Relaxed structures from a DFT study of these cases:
- a regular Si-Si bond with added Cl near the interface of Si4O5N2 on Si(001)
- a regular Si-Si bond near the interface of Si4O5N2 on Si(001)

They can include metastable forms and reference structures, such as a clean host or a free molecule. Learned potentials proposed many of the starting structures, and made any amorphous part.

A periodic cell (ClH6N22O54Si154, charge +1), relaxed in HSE06:
237
Lattice="11.5491 0 0 0 11.5491 0 -0.5436 -0.5228 28.8671" pbc="T T T"
O 10.916 7.28 0.153
O 3.305 11.32 0.344
O 0.396 11.351 0.325
Si 10.304 11.414 0.515
Si 9.301 3.831 0.582
O 5.165 6.027 0.617
Si 4.943 11.239 0.643
Si 2.204 3.566 0.668
Si 4.576 7.53 0.682
Si 5.196 3.293 0.837
Si 9.476 7.436 0.992
Si 2.275 7.582 1.032
Si 1.848 11.351 1.133
Si 9.566 1.783 1.825
O 5.542 8.067 1.877
Si 1.794 5.524 2.035
Si 9.555 9.569 1.958
Si 5.484 1.457 2.137
Si 5.475 5.238 2.056
Si 1.845 1.829 2.24
Si 9.376 5.513 2.231
Si 5.527 9.66 2.308
Si 1.818 9.422 2.387
Si 7.583 1.72 3.263
Si 11.358 1.86 3.415
Si 7.393 5.607 3.424
Si 11.403 5.557 3.424
Si 7.62 9.651 3.387
Si 3.646 5.562 3.511
Si 11.336 9.453 3.514
Si 3.701 1.726 3.637
Si 3.682 9.569 3.753
Si 7.497 3.65 4.731
Si 7.499 7.613 4.7
Si 7.583 -0.066 4.814
Si 11.356 7.494 4.803
Si 11.361 11.448 4.779
Si 3.699 3.69 4.916
Si 11.38 3.707 4.856
Si 3.694 7.512 4.873
Si 3.639 11.453 5.059
Si 9.41 7.53 6.12
Si 9.475 -0.104 6.187
Si 1.744 3.689 6.231
Si 5.645 3.679 6.209
Si 9.415 3.708 6.151
Si 1.731 7.533 6.178
Si 5.639 7.556 6.171
Si 5.661 11.428 6.216
Si 1.661 -0.11 6.25
Si 5.649 5.635 7.543
Si 9.419 5.636 7.528
Si 1.704 9.474 7.521
Si 5.616 9.477 7.533
Si 9.447 9.47 7.488
Si 1.719 1.788 7.602
Si 5.627 1.776 7.579
Si 9.455 1.805 7.552
Si 1.742 5.634 7.571
Si 3.647 9.495 8.846
Si 3.679 1.763 8.9
Si 7.54 1.782 8.919
Si 11.358 1.791 8.942
Si 3.698 5.643 8.903
Si 7.535 5.646 8.935
Si 11.35 5.644 8.914
Si 7.54 9.469 8.878
Si 11.353 9.486 8.886
Si 3.663 -0.165 10.245
Si 7.54 -0.165 10.239
Si 3.688 3.687 10.24
Si 3.657 7.606 10.24
Si -0.18 -0.155 10.28
Si -0.181 3.708 10.275
Si 7.52 3.707 10.259
Si -0.182 7.597 10.264
Si 7.523 7.583 10.286
Si 1.763 -0.167 11.639
Si 5.604 -0.168 11.568
Si 9.436 -0.162 11.627
Si 1.769 3.671 11.604
Si 5.597 3.708 11.613
Si 9.435 3.67 11.6
Si 1.742 7.58 11.639
Si 9.461 7.628 11.63
Si 5.564 7.661 11.614
Si 9.466 5.632 12.844
Si 5.628 1.73 12.915
Si 1.752 5.598 12.933
Si 5.487 5.698 12.874
Si 1.77 1.759 13.002
Si 9.398 1.752 12.984
Si 1.803 9.489 13.055
Si 9.437 9.529 13.067
Si 5.65 9.57 13.057
Si 7.49 5.8 14.029
Si -0.196 5.493 14.241
Si -0.209 1.629 14.313
Si 3.758 1.773 14.299
Si 7.476 1.72 14.368
Si 3.619 5.697 14.359
Si -0.155 9.473 14.38
Si 3.752 9.554 14.442
Si 7.549 9.65 14.517
Si 7.241 3.871 15.235
Si -0.181 7.423 15.521
Si 10.989 3.533 15.583
Si 7.501 7.56 15.581
Si 3.675 3.691 15.651
Si -0.175 -0.187 15.827
Si 3.732 -0.041 15.8
Si 3.791 7.623 15.792
Si 7.608 0.005 16.077
H 0.574 3.51 16.734
Si 8.923 3.873 16.735
Si 5.587 4.453 16.803
Si 9.443 7.09 16.779
Si 1.719 7.477 16.851
Si 1.751 0.343 17.041
Si 2.038 2.722 17.045
Si 5.756 6.817 16.953
Si 5.548 -0.006 17.336
N 9.245 5.421 17.387
Si 9.681 -0.019 17.505
O 8.248 2.747 17.768
Cl 2.14 5.699 17.795
O 1.309 8.457 18.085
O 5.303 10.136 18.199
O 6.016 3.956 18.335
N 9.744 7.614 18.416
O 9.49 10.219 18.436
N 5.609 1.359 18.476
O 6.274 6.985 18.499
O 10.251 1.12 18.578
Si 6.861 2.599 18.631
O 2.285 3.205 18.567
Si 9.638 5.984 18.939
Si 1.828 0.011 19.428
O 11.042 5.374 19.44
Si 9.385 8.936 19.421
N 3.542 -0.08 19.644
O 3.372 8.704 19.596
Si 4.401 9.961 19.566
Si 1.747 8.526 19.651
Si 4.541 1.315 19.882
Si 7.115 7.077 19.893
N 7.796 8.673 20.008
Si 10.832 1.325 20.107
N 1.009 1.471 20.087
O 7.393 2.321 20.119
N 8.439 5.917 20.124
N 1.164 10.101 20.131
Si 1.967 2.949 20.151
O 1.253 7.162 20.468
Si 0.415 5.725 20.725
O 10.379 9.047 20.747
O 7.581 -0.303 20.808
N 3.494 2.47 20.752
O 1.361 4.343 20.824
O 5.416 9.72 20.793
O 10.133 2.527 20.929
H 6.106 6.872 20.933
O 10.519 0.009 20.974
Si 7.016 9.751 21.072
Si -0.146 10.237 21.236
Si 7.076 1.178 21.253
N 5.407 1.12 21.393
Si 9.012 5.662 21.73
N 10.766 5.889 21.995
H 3.032 0.377 22.188
Si 3.937 1.527 22.187
O 8.63 4.178 22.241
Si 9.252 2.695 22.305
O 8.006 1.665 22.472
O 8.096 6.724 22.534
O 7.303 9.276 22.601
O 0.49 10.391 22.721
Si 7.221 7.825 23.322
O 5.637 7.437 23.373
O 10.172 2.454 23.595
O 3.98 2.01 23.73
H 1.257 4.734 23.731
Si 10.97 6.178 23.699
O 10.813 7.759 24.058
Si 0.991 10.895 24.211
H 7.072 4.386 24.323
N 0.855 5.463 24.303
O 2.493 -0.061 24.419
O 9.643 5.56 24.419
O 3.232 8.085 24.354
O 0.043 0.56 24.67
Si 4.712 7.506 24.701
N 7.832 7.749 24.918
Si 3.578 1.01 24.989
Si 10.47 1.667 24.975
N 0.882 9.476 25.15
N 7.117 4.949 25.159
Si 8.387 6.087 25.305
Si 10.908 8.748 25.349
O 4.615 6.017 25.37
O 4.899 0.219 25.469
O 9.791 9.906 25.452
O 9.191 0.91 25.61
Si 2.202 8.491 25.561
N 5.38 8.604 25.843
O 10.974 2.776 26.016
Si 1.349 5.537 25.962
Si 7.059 8.821 26.048
N 7.272 10.54 26.05
O 3.04 1.934 26.194
Si 5.745 5.135 26.165
O 1.812 7.061 26.218
Si 8.9 11.005 26.262
O 2.478 4.455 26.378
Si 5.932 -0.105 26.691
O 10.888 7.894 26.71
O 2.965 9.356 26.678
N 5.104 3.669 26.801
N 8.879 6.145 26.927
Si 3.409 3.294 27.032
N 0.009 5.244 27.007
Si 4.458 9.083 27.198
O 6.469 1.284 27.325
Si -0.394 3.614 27.374
O 6.307 6.017 27.416
Si 10.464 6.497 27.419
O 7.466 8.362 27.555
Si 6.078 2.747 27.938
Si 7.64 6.777 27.937
N 5.106 10.514 27.914
O 9.232 11.011 27.851
O 0.728 2.836 28.22
O 4.382 7.881 28.254
O 9.904 3.612 28.362
O 7.442 3.415 28.485
H 1.216 7.294 28.542
N 3.195 3.014 28.748

A periodic cell (ClH6N22O54Si154, net moment 1 μB), relaxed in HSE06:
237
Lattice="11.5491 0 0 0 11.5491 0 -0.5436 -0.5228 28.8671" pbc="T T T"
O 10.915 7.28 0.165
O 3.301 11.318 0.342
O 0.391 11.351 0.324
Si 10.3 11.416 0.521
Si 9.3 3.831 0.575
O 5.152 6.029 0.609
Si 4.942 11.248 0.63
Si 2.198 3.562 0.659
Si 4.574 7.537 0.674
Si 5.185 3.289 0.827
Si 9.473 7.443 1.001
Si 2.275 7.581 1.037
Si 1.844 11.349 1.134
Si 9.567 1.786 1.829
O 5.555 8.072 1.858
Si 5.468 5.236 2.047
Si 1.798 5.519 2.039
Si 9.557 9.572 1.971
Si 5.484 1.459 2.133
Si 1.843 1.829 2.237
Si 9.379 5.511 2.229
Si 5.534 9.663 2.296
Si 1.817 9.421 2.391
Si 7.584 1.717 3.266
Si 11.36 1.858 3.42
Si 7.393 5.598 3.422
Si 11.403 5.554 3.433
Si 7.62 9.648 3.394
Si 3.65 5.558 3.515
Si 11.339 9.451 3.525
Si 3.702 1.723 3.633
Si 3.69 9.565 3.746
Si 7.499 3.643 4.738
Si 7.501 7.605 4.706
Si 7.586 -0.069 4.82
Si 11.356 7.492 4.818
Si 11.366 11.446 4.787
Si 3.705 3.683 4.919
Si 11.381 3.701 4.866
Si 3.7 7.51 4.875
Si 3.645 11.448 5.054
Si 9.408 7.528 6.14
Si 9.48 -0.108 6.194
Si 1.752 3.681 6.237
Si 5.648 3.667 6.218
Si 9.416 3.697 6.165
Si 1.739 7.529 6.187
Si 5.642 7.549 6.182
Si 5.662 11.423 6.22
Si 1.672 11.433 6.253
Si 9.421 5.625 7.542
Si 1.718 9.472 7.529
Si 5.617 9.475 7.543
Si 9.447 9.477 7.51
Si 1.731 1.778 7.609
Si 5.63 1.762 7.593
Si 9.458 1.791 7.571
Si 1.751 5.625 7.578
Si 5.651 5.622 7.551
Si 3.685 1.749 8.919
Si 7.54 1.758 8.942
Si 3.703 5.63 8.915
Si 7.534 5.628 8.948
Si 11.36 5.63 8.922
Si 3.655 9.491 8.867
Si 7.532 9.484 8.9
Si 11.369 9.484 8.893
Si 11.373 1.777 8.952
Si -0.161 -0.164 10.3
Si 3.666 -0.173 10.279
Si 7.514 -0.167 10.306
Si -0.165 3.692 10.286
Si 3.692 3.673 10.257
Si 7.524 3.68 10.275
Si -0.159 7.589 10.261
Si 3.669 7.594 10.251
Si 7.533 7.582 10.274
Si 9.455 -0.181 11.641
Si 9.447 3.638 11.603
Si 1.778 3.656 11.63
Si 5.6 3.687 11.631
Si 9.475 7.613 11.605
Si 5.589 7.664 11.61
Si 1.774 -0.175 11.684
Si 5.564 -0.148 11.666
Si 1.758 7.556 11.652
Si 9.511 5.62 12.806
Si 5.544 5.697 12.848
Si 9.42 1.726 13
Si 5.546 1.773 13.034
Si 1.778 5.582 12.959
Si 1.749 1.755 13.054
Si 1.81 9.458 13.078
Si 5.628 9.534 13.105
Si 9.463 9.492 13.06
Si 7.551 5.787 13.999
Si -0.191 5.424 14.233
Si 3.706 5.69 14.323
Si -0.215 1.633 14.37
Si 7.488 1.71 14.364
Si -0.146 9.395 14.399
Si 3.654 1.831 14.474
Si 3.725 9.479 14.515
Si 7.575 9.636 14.499
Si 7.4 3.862 15.221
Si -0.126 7.334 15.532
Si 7.559 7.55 15.546
Si 11.183 3.538 15.686
Si -0.183 -0.259 15.805
Si 3.719 -0.093 15.831
Si 3.705 3.848 15.788
Si 3.764 7.505 15.864
Si 7.624 -0.014 16.055
Si 9.086 3.84 16.733
Si 5.749 4.468 16.742
Si 9.482 7.057 16.767
Si 5.829 6.814 16.914
Si 1.697 6.987 16.946
Si 1.73 0.202 17.036
H 1.688 1.699 16.994
Si 5.571 -0.03 17.311
N 9.304 5.401 17.413
Si 9.685 -0.046 17.476
Si 2.392 4.749 17.562
O 8.337 2.697 17.717
O 1.365 7.983 18.21
O 5.359 10.131 18.217
O 6.154 3.952 18.278
N 5.645 1.364 18.413
O 6.411 7.022 18.434
N 9.747 7.623 18.399
O 9.473 10.218 18.44
O 10.253 1.089 18.547
O 1.774 3.583 18.528
Si 6.941 2.572 18.567
Si 9.702 6 18.946
Cl 3.737 5.603 18.965
Si 1.84 -0.035 19.383
Si 9.393 8.932 19.414
O 11.135 5.466 19.468
N 3.561 -0.075 19.606
O 3.412 8.711 19.596
Si 4.43 9.971 19.563
Si 1.808 8.415 19.699
Si 4.535 1.35 19.779
Si 7.165 7.077 19.864
N 1.026 1.464 20.009
N 7.816 8.678 20.034
Si 10.852 1.299 20.059
O 7.444 2.29 20.068
Si 1.874 3.021 20.063
N 8.495 5.931 20.129
N 1.192 10.022 20.083
N 3.456 2.527 20.569
O 1.334 7.135 20.665
O 10.394 9.017 20.738
O 7.562 -0.297 20.837
Si 0.44 5.727 20.822
O 5.42 9.732 20.816
O 10.572 -0.022 20.934
O 10.142 2.484 20.912
H 6.128 6.84 20.873
O 1.309 4.31 20.982
Si 7.021 9.75 21.084
Si 7.053 1.197 21.221
Si -0.108 10.196 21.193
N 5.374 1.205 21.316
Si 9.016 5.659 21.736
N 10.748 5.896 22.037
H 2.936 0.499 22.085
Si 3.884 1.615 22.064
O 8.644 4.166 22.224
Si 9.249 2.676 22.273
O 7.973 1.684 22.453
O 8.077 6.694 22.556
O 7.303 9.268 22.616
O 0.523 10.368 22.687
Si 7.214 7.814 23.323
O 5.628 7.431 23.373
O 3.954 2.042 23.637
O 10.154 2.434 23.579
H 1.265 4.761 23.724
Si 10.953 6.175 23.727
O 10.793 7.754 24.094
Si 1.001 10.892 24.171
H 7.078 4.378 24.349
N 0.848 5.465 24.316
O 2.503 -0.05 24.365
O 3.224 8.085 24.351
O 9.635 5.548 24.453
O 0.043 0.549 24.638
Si 4.705 7.512 24.699
Si 3.582 1.044 24.909
N 7.818 7.75 24.925
Si 10.477 1.662 24.955
N 0.88 9.487 25.137
N 7.111 4.954 25.176
Si 8.379 6.095 25.319
O 4.904 0.262 25.422
O 4.609 6.029 25.382
Si 10.908 8.759 25.366
O 9.784 9.908 25.471
O 9.205 0.914 25.622
Si 2.194 8.496 25.554
N 5.37 8.619 25.835
O 10.995 2.775 25.992
Si 1.342 5.546 25.967
Si 7.05 8.832 26.044
N 7.265 10.553 26.04
O 3.044 1.963 26.125
Si 5.739 5.147 26.175
O 1.806 7.071 26.222
Si 8.893 11.014 26.269
O 2.474 4.471 26.392
Si 5.916 -0.084 26.658
O 10.896 7.913 26.737
O 2.954 9.366 26.669
N 5.099 3.68 26.803
N 8.874 6.168 26.94
Si 3.404 3.294 27.012
N -0.002 5.25 27.008
Si 4.447 9.097 27.187
O 6.463 1.297 27.304
Si -0.403 3.613 27.355
O 6.303 6.03 27.427
Si 10.462 6.51 27.429
O 7.45 8.381 27.557
Si 6.07 2.751 27.934
Si 7.633 6.799 27.947
N 5.088 10.538 27.889
O 9.215 11.014 27.861
O 0.712 2.841 28.219
O 4.372 7.897 28.247
O 9.879 3.593 28.323
O 7.427 3.419 28.499
H 1.215 7.288 28.547
N 3.186 2.994 28.727

A periodic cell (ClH6N22O54Si154, net moment 1 μB), relaxed in HSE06:
237
Lattice="11.5491 0 0 0 11.5491 0 -0.5436 -0.5228 28.8671" pbc="T T T"
O 10.908 7.286 0.156
O 3.3 11.321 0.339
O 0.39 11.352 0.321
Si 10.298 11.415 0.514
Si 9.294 3.835 0.587
O 5.155 6.031 0.613
Si 4.939 11.245 0.634
Si 2.199 3.564 0.654
Si 4.572 7.537 0.679
Si 5.191 3.296 0.83
Si 9.467 7.443 0.995
Si 2.272 7.588 1.034
Si 1.843 11.352 1.131
Si 9.562 1.785 1.826
O 5.546 8.074 1.867
Si 1.792 5.524 2.029
Si 9.552 9.574 1.965
Si 5.481 1.461 2.131
Si 5.468 5.241 2.052
Si 1.841 1.832 2.233
Si 9.368 5.518 2.234
Si 5.528 9.666 2.303
Si 1.816 9.426 2.391
Si 7.58 1.722 3.264
Si 11.357 1.862 3.414
Si 7.386 5.61 3.427
Si 11.4 5.56 3.423
Si 7.617 9.655 3.393
Si 3.642 5.564 3.511
Si 11.335 9.457 3.52
Si 3.698 1.728 3.631
Si 3.684 9.572 3.752
Si 7.496 3.652 4.733
Si 7.497 7.615 4.707
Si 7.582 -0.061 4.819
Si 11.356 7.496 4.808
Si 11.363 11.453 4.783
Si 3.699 3.69 4.914
Si 11.381 3.709 4.855
Si 3.695 7.515 4.875
Si 3.641 -0.092 5.058
Si 9.409 7.533 6.128
Si 9.477 -0.097 6.192
Si 1.746 3.69 6.232
Si 5.643 3.679 6.211
Si 9.418 3.71 6.151
Si 1.733 7.535 6.184
Si 5.638 7.558 6.181
Si 5.66 11.434 6.223
Si 1.665 -0.106 6.254
Si 5.649 5.63 7.548
Si 9.423 5.633 7.533
Si 1.708 9.478 7.526
Si 5.617 9.483 7.542
Si 9.45 9.478 7.494
Si 1.723 1.792 7.608
Si 5.629 1.78 7.59
Si 9.46 1.811 7.559
Si 1.746 5.633 7.575
Si 3.68 1.768 8.912
Si 7.546 1.79 8.928
Si 3.699 5.641 8.911
Si 7.538 5.633 8.938
Si 11.356 5.64 8.921
Si 3.649 9.501 8.858
Si 7.545 9.48 8.886
Si 11.357 9.492 8.892
Si 11.364 1.797 8.951
Si 3.661 7.605 10.245
Si 3.663 -0.159 10.26
Si 7.547 -0.15 10.254
Si -0.172 -0.15 10.289
Si -0.172 3.71 10.293
Si 3.688 3.689 10.259
Si 7.529 3.703 10.286
Si -0.173 7.597 10.264
Si 7.535 7.577 10.269
Si 9.448 -0.155 11.641
Si 5.606 -0.145 11.582
Si 1.774 3.676 11.633
Si 5.597 3.707 11.635
Si 9.449 3.658 11.628
Si 1.748 7.581 11.646
Si 9.464 7.603 11.619
Si 5.585 7.66 11.596
Si 1.764 -0.155 11.66
Si 9.502 5.628 12.865
Si 5.507 5.715 12.874
Si 5.598 1.74 12.961
Si 9.436 1.741 13.025
Si 1.753 1.765 13.04
Si 1.756 5.612 12.959
Si 9.44 9.503 13.038
Si 5.67 9.566 13.03
Si 1.807 9.491 13.062
Si 7.513 5.789 14.028
Si -0.181 5.46 14.286
Si -0.198 1.683 14.398
Si 7.483 1.725 14.367
Si 3.72 1.815 14.362
Si 3.649 5.741 14.357
Si -0.172 9.444 14.362
Si 3.784 9.575 14.416
Si 7.563 9.644 14.496
Si 7.308 3.869 15.26
Si -0.144 7.41 15.535
Si 7.525 7.56 15.568
Si 3.654 3.773 15.674
Si -0.17 -0.245 15.812
Si 3.735 -0.057 15.804
Si 11.216 3.575 15.781
Si 3.812 7.674 15.793
Si 7.618 -0.004 16.058
H 1.707 1.683 16.703
Si 9.025 3.859 16.735
Si 5.612 4.461 16.785
Si 9.464 7.091 16.775
Si 1.731 3.199 16.898
Si 5.776 6.826 16.935
Si 1.75 7.529 16.894
Si 1.779 11.216 17.049
Si 5.561 -0.026 17.317
N 9.255 5.429 17.39
Si 9.685 -0.047 17.478
O 8.275 2.756 17.764
Cl 2.37 5.813 17.897
O 1.213 8.366 18.187
O 5.331 10.123 18.203
O 6.025 3.955 18.324
N 5.627 1.351 18.444
N 9.731 7.621 18.417
O 9.47 10.218 18.446
O 2.027 3.282 18.501
O 6.285 6.99 18.489
O 10.233 1.1 18.553
Si 6.878 2.601 18.604
Si 9.649 5.993 18.935
Si 1.824 -0.055 19.413
O 11.062 5.404 19.441
Si 9.377 8.934 19.425
Si 4.401 9.948 19.548
N 3.546 -0.093 19.621
O 3.37 8.689 19.579
Si 1.748 8.487 19.714
Si 4.528 1.317 19.82
Si 7.119 7.071 19.882
N 1.001 1.415 20.044
N 7.79 8.668 20.018
Si 10.825 1.29 20.072
O 7.393 2.318 20.102
Si 1.904 2.938 20.069
N 8.448 5.917 20.124
N 1.189 10.06 20.214
N 3.46 2.482 20.645
O 1.286 7.128 20.562
Si 0.42 5.701 20.748
O 7.547 -0.305 20.815
O 10.369 9.029 20.757
O 5.397 9.703 20.796
O 10.135 2.495 20.912
O 1.324 4.298 20.858
H 6.112 6.852 20.922
O 10.503 -0.017 20.951
Si 6.997 9.744 21.069
Si 7.047 1.185 21.232
Si -0.16 10.221 21.251
N 5.374 1.152 21.354
Si 9.009 5.649 21.725
N 10.756 5.875 22.006
H 2.961 0.431 22.133
Si 3.891 1.563 22.112
O 8.637 4.16 22.233
Si 9.247 2.671 22.279
O 7.984 1.662 22.456
O 8.088 6.698 22.55
O 7.29 9.265 22.602
O 0.425 10.407 22.758
Si 7.213 7.813 23.315
O 5.628 7.425 23.373
O 10.162 2.423 23.579
O 3.951 2.022 23.672
H 1.279 4.761 23.722
Si 10.961 6.171 23.701
O 10.807 7.753 24.066
Si 0.977 10.906 24.222
H 7.071 4.383 24.329
N 0.85 5.462 24.308
O 2.488 -0.059 24.395
O 9.642 5.553 24.436
O 3.222 8.084 24.353
O 0.053 0.576 24.723
Si 4.703 7.506 24.698
Si 3.573 1.028 24.941
N 7.822 7.748 24.916
Si 10.457 1.672 24.975
N 7.112 4.951 25.162
N 0.876 9.482 25.157
Si 8.382 6.09 25.306
Si 10.902 8.75 25.349
O 4.896 0.242 25.44
O 4.607 6.02 25.375
O 9.782 9.906 25.452
O 9.18 0.911 25.612
Si 2.194 8.494 25.561
N 5.371 8.608 25.836
O 10.934 2.8 26.01
Si 1.342 5.543 25.963
Si 7.051 8.823 26.039
N 7.262 10.544 26.041
O 3.04 1.95 26.154
Si 5.74 5.14 26.165
O 1.807 7.066 26.223
Si 8.89 11.006 26.26
O 2.474 4.464 26.383
Si 5.918 -0.095 26.669
O 10.881 7.902 26.717
O 2.958 9.361 26.675
N 5.101 3.673 26.797
N 8.871 6.152 26.93
Si 3.405 3.294 27.017
N 0.003 5.253 27.01
Si 4.452 9.089 27.191
O 6.46 1.289 27.31
Si -0.406 3.624 27.372
O 6.302 6.021 27.418
Si 10.456 6.505 27.422
O 7.455 8.369 27.55
Si 6.075 2.749 27.932
Si 7.632 6.786 27.938
N 5.095 10.526 27.898
O 9.221 11.008 27.85
O 0.724 2.837 28.203
O 4.378 7.888 28.25
O 9.906 3.626 28.378
O 7.443 3.411 28.477
H 1.212 7.303 28.544
N 3.191 3.005 28.733

A periodic cell (ClH6N22O54Si154, charge -1), relaxed in HSE06:
237
Lattice="11.5491 0 0 0 11.5491 0 -0.5436 -0.5228 28.8671" pbc="T T T"
O 10.915 7.279 0.16
O 0.389 11.35 0.325
O 3.298 11.317 0.341
Si 10.297 11.413 0.522
Si 9.301 3.828 0.575
O 5.146 6.028 0.612
Si 4.939 11.246 0.628
Si 2.199 3.561 0.66
Si 4.571 7.537 0.675
Si 5.183 3.287 0.829
Si 9.474 7.441 0.998
Si 2.272 7.582 1.04
Si 1.842 11.349 1.136
Si 9.565 1.784 1.831
O 5.553 8.073 1.857
Si 1.798 5.519 2.042
Si 9.555 9.57 1.973
Si 5.48 1.457 2.135
Si 5.464 5.235 2.05
Si 1.842 1.828 2.24
Si 9.378 5.511 2.228
Si 5.531 9.664 2.298
Si 1.815 9.421 2.394
Si 7.58 1.717 3.269
Si 11.357 1.857 3.423
Si 7.39 5.598 3.424
Si 11.401 5.553 3.436
Si 7.616 9.647 3.397
Si 3.648 5.558 3.522
Si 11.336 9.45 3.529
Si 3.699 1.722 3.639
Si 3.687 9.565 3.75
Si 7.494 3.644 4.741
Si 7.496 7.604 4.711
Si 7.581 -0.069 4.824
Si 11.353 7.491 4.822
Si 11.362 11.446 4.792
Si 3.7 3.682 4.926
Si 11.376 3.7 4.87
Si 3.696 7.512 4.885
Si 3.64 11.447 5.061
Si 9.404 7.527 6.144
Si 9.475 -0.108 6.199
Si 1.745 3.68 6.244
Si 5.643 3.669 6.225
Si 9.411 3.697 6.17
Si 1.733 7.53 6.195
Si 5.64 7.552 6.192
Si 5.657 11.424 6.228
Si 1.665 11.433 6.261
Si 9.415 5.625 7.548
Si 1.707 9.472 7.541
Si 9.442 9.476 7.515
Si 1.721 1.778 7.619
Si 5.624 1.764 7.602
Si 9.451 1.79 7.576
Si 1.743 5.625 7.586
Si 5.646 5.624 7.56
Si 5.615 9.48 7.557
Si 3.676 1.751 8.927
Si 3.696 5.631 8.923
Si 11.351 5.63 8.931
Si 3.647 9.495 8.875
Si 7.535 9.487 8.914
Si 11.355 9.483 8.908
Si 7.535 1.758 8.95
Si 11.361 1.779 8.962
Si 7.531 5.628 8.957
Si -0.178 -0.161 10.313
Si 3.657 -0.17 10.289
Si 7.521 -0.162 10.323
Si -0.177 3.694 10.298
Si 3.682 3.675 10.267
Si 7.521 3.68 10.283
Si -0.177 7.586 10.276
Si 3.657 7.597 10.259
Si 7.528 7.582 10.285
Si 9.438 3.648 11.623
Si 1.766 3.662 11.64
Si 5.596 3.682 11.633
Si 9.459 7.608 11.631
Si 5.579 7.656 11.614
Si 1.758 -0.17 11.689
Si 5.564 -0.16 11.667
Si 9.453 -0.157 11.682
Si 1.744 7.56 11.659
Si 9.479 5.62 12.845
Si 5.53 5.689 12.851
Si 5.561 1.758 13.025
Si 1.75 5.589 12.968
Si 1.746 1.756 13.061
Si 9.442 1.758 13.051
Si 1.792 9.465 13.082
Si 5.615 9.522 13.111
Si 9.447 9.496 13.077
Si 7.51 5.774 14.038
Si -0.218 5.463 14.255
Si 3.688 5.666 14.313
Si -0.188 1.714 14.435
Si 7.484 1.734 14.382
Si 3.67 1.821 14.447
Si -0.161 9.407 14.41
Si 3.706 9.447 14.517
Si 7.556 9.611 14.515
Si 7.312 3.866 15.294
Si -0.104 7.368 15.571
Si 7.497 7.534 15.59
Si -0.181 -0.233 15.802
Si 3.729 -0.108 15.809
Si -0.258 3.626 15.812
Si 3.606 3.811 15.769
Si 3.721 7.467 15.863
Si 7.623 -0.016 16.047
Si 9.078 3.861 16.721
Si 5.608 4.458 16.821
Si 9.468 7.082 16.754
Si 1.747 0.174 17.027
H 1.733 1.669 16.997
Si 5.735 6.786 16.968
Si 1.725 6.851 16.985
Si 1.684 4.387 17.072
Si 5.577 -0.033 17.304
N 9.3 5.424 17.405
Si 9.686 -0.037 17.475
O 8.337 2.727 17.738
O 1.354 7.889 18.22
O 5.368 10.135 18.219
O 6.106 3.943 18.329
N 5.655 1.357 18.409
O 6.464 7.04 18.419
N 9.738 7.641 18.396
O 10.255 1.098 18.548
O 1.76 3.573 18.499
O 9.463 10.236 18.452
Si 6.938 2.583 18.573
Cl 3.704 5.831 18.722
Si 9.7 6.019 18.933
Si 1.844 -0.046 19.372
Si 9.387 8.941 19.415
O 11.132 5.478 19.459
N 3.565 -0.069 19.604
O 3.408 8.734 19.589
Si 4.432 9.978 19.559
Si 1.819 8.379 19.68
Si 4.537 1.359 19.764
Si 7.165 7.08 19.864
N 1.039 1.458 19.999
Si 1.885 3.036 20.014
N 7.816 8.682 20.049
Si 10.867 1.298 20.055
O 7.446 2.286 20.073
N 8.501 5.939 20.129
N 1.191 10.002 20.058
N 3.461 2.54 20.546
O 1.335 7.139 20.695
O 10.389 9.017 20.743
Si 0.455 5.725 20.804
O 5.416 9.739 20.821
O 7.56 -0.295 20.859
O 10.588 -0.025 20.932
O 10.15 2.477 20.916
H 6.132 6.841 20.876
O 1.315 4.307 20.958
Si 7.015 9.751 21.089
Si 7.046 1.201 21.224
Si -0.096 10.186 21.173
N 5.367 1.212 21.314
Si 9.026 5.657 21.725
Si 3.872 1.632 22.043
N 10.758 5.885 22.032
H 2.913 0.526 22.075
O 8.652 4.166 22.225
Si 9.249 2.673 22.267
O 7.968 1.69 22.459
O 8.093 6.684 22.569
O 7.293 9.264 22.626
O 0.536 10.359 22.674
Si 7.218 7.805 23.317
O 5.633 7.413 23.377
O 3.949 2.046 23.627
O 10.15 2.43 23.58
H 1.329 4.825 23.695
Si 10.957 6.167 23.715
O 10.79 7.749 24.087
Si 1.005 10.884 24.154
H 7.077 4.382 24.343
N 0.85 5.46 24.317
O 2.506 -0.055 24.362
O 3.226 8.075 24.351
O 9.649 5.542 24.465
O 0.043 0.538 24.631
Si 4.707 7.503 24.697
Si 3.584 1.046 24.893
Si 10.48 1.654 24.948
N 7.819 7.745 24.925
N 0.882 9.481 25.13
N 7.116 4.949 25.177
Si 8.384 6.092 25.313
O 4.905 0.265 25.416
O 4.611 6.022 25.388
Si 10.91 8.752 25.355
O 9.785 9.901 25.472
O 9.21 0.907 25.624
Si 2.193 8.49 25.551
N 5.37 8.614 25.833
O 11 2.762 25.993
Si 1.343 5.542 25.964
Si 7.05 8.827 26.039
N 7.265 10.549 26.04
O 3.048 1.961 26.119
Si 5.744 5.142 26.175
O 1.811 7.066 26.229
Si 8.894 11.007 26.267
O 2.475 4.468 26.395
Si 5.915 -0.087 26.653
O 10.899 7.906 26.729
O 2.953 9.362 26.666
N 5.101 3.675 26.804
N 8.873 6.165 26.939
Si 3.406 3.289 27.009
N -0.002 5.244 27.004
Si 4.447 9.094 27.184
O 6.462 1.292 27.306
Si -0.403 3.607 27.352
O 6.305 6.023 27.431
Si 10.462 6.506 27.423
O 7.447 8.377 27.555
Si 6.07 2.746 27.936
Si 7.634 6.796 27.944
N 5.085 10.536 27.885
O 9.213 11.008 27.862
O 0.711 2.839 28.221
O 4.371 7.894 28.246
O 9.879 3.588 28.32
O 7.427 3.414 28.499
H 1.212 7.287 28.549
N 3.186 2.989 28.725
